r²SCAN gives LuPd2Sn (Fm-3m) an E_f of -0.89 eV per atom.